Computed values

Formula & Symmetry & Functional & Result \\
\hline
Na5CuO2(OH)2 & Pnma & r2SCAN & electron density of states mass 0.86 m_e; effective density of conduction states at 300 K 2e+19 per cm³; distance to the next conduction band 0.53 eV; hole mass 30 m_e; hole density of states mass 24 m_e; effective density of valence states at 300 K 3e+21 per cm³ \\
C26H22N4O6 & No. 2 & r²SCAN+rVV10 & electron density of states mass 6.4 m_e; effective density of conduction states at 300 K 4.1e+20 per cm³; distance to the next conduction band 0.03 eV; hole density of states mass 20 m_e; effective density of valence states at 300 K 2.2e+21 per cm³; distance to the next valence band 0.12 eV \\
ReK2Cl4F2 & No. 139 & r²SCAN+rVV10 & electron density of states mass 13 m_e; effective density of conduction states at 300 K 1.1e+21 per cm³; distance to the next conduction band of its spin 0.53 eV; hole mass 3.5 m_e; hole density of states mass 4.5 m_e; effective density of valence states at 300 K 2.4e+20 per cm³ \\
RbNaLiBr3 & C2/m & r²SCAN+rVV10 & electron density of states mass 0.39 m_e; effective density of conduction states at 300 K 6.1e+18 per cm³; distance to the next conduction band 1.29 eV; hole mass 14 m_e; hole density of states mass 19 m_e; effective density of valence states at 300 K 2e+21 per cm³ \\
Cr5P4O16 & No. 2 & r²SCAN+U & electron density of states mass 25 m_e; effective density of conduction states at 300 K 3.1e+21 per cm³; distance to the next conduction band of its spin 0.09 eV; distance to the conduction bottom of the other spin 0.01 eV; hole density of states mass 16 m_e; effective density of valence states at 300 K 1.5e+21 per cm³ \\
BaNaSb & No. 189 & r²SCAN+rVV10 & electron density of states mass 0.46 m_e; effective density of conduction states at 300 K 7.8e+18 per cm³; distance to the next conduction band 0.47 eV; hole mass 0.36 m_e; hole density of states mass 0.46 m_e; effective density of valence states at 300 K 7.9e+18 per cm³ \\
MoMnN2 & No. 57 & r2SCAN & electron density of states mass 1.4 m_e; effective density of conduction states at 300 K 4.1e+19 per cm³; distance to the next conduction band of its spin 0.00 eV; hole mass 2.1 m_e; hole density of states mass 1.8 m_e; effective density of valence states at 300 K 6.3e+19 per cm³ \\
BiYbCl6 & No. 5 & r²SCAN+rVV10 & electron density of states mass 19 m_e; effective density of conduction states at 300 K 2.1e+21 per cm³; distance to the next conduction band of its spin 4.09 eV; hole mass 4.4 m_e; hole mass within layers 4.5 m_e; hole density of states mass 7.5 m_e \\
HfAg2S3 & No. 12 & r2SCAN & electron density of states mass 4.1 m_e; effective density of conduction states at 300 K 2.1e+20 per cm³; distance to the next conduction band 0.10 eV; hole mass 0.67 m_e; hole density of states mass 1.1 m_e; effective density of valence states at 300 K 2.8e+19 per cm³ \\
FrCdAuS2 & Cmme & r²SCAN+rVV10 & electron density of states mass 0.65 m_e; effective density of conduction states at 300 K 1.3e+19 per cm³; distance to the next conduction band 0.27 eV; hole mass 0.85 m_e; hole density of states mass 0.93 m_e; effective density of valence states at 300 K 2.3e+19 per cm³ \\
Cd2KCs2Cl7 & No. 139 & r²SCAN+rVV10 & electron density of states mass 0.54 m_e; effective density of conduction states at 300 K 9.9e+18 per cm³; distance to the next conduction band 1.18 eV; hole mass 2.0 m_e; hole density of states mass 10 m_e; effective density of valence states at 300 K 8e+20 per cm³ \\
Ba3In2P4O16 & No. 14 & r2SCAN & electron density of states mass 0.52 m_e; effective density of conduction states at 300 K 9.4e+18 per cm³; distance to the next conduction band 1.16 eV; hole mass 10 m_e; hole density of states mass 8.6 m_e; effective density of valence states at 300 K 6.4e+20 per cm³ \\